DFT results

Crystal & Case & Method & Cs Bader charge [e] & Shortest Cs-S distance [Å] \\
\hline
single Cs atom adsorbed on a free-standing 1H-MoS$_{2}$ monolayer containing one substitutional Re at one Mo site & where it lands & r2SCAN+rVV10 & 0.91 & 3.43 \\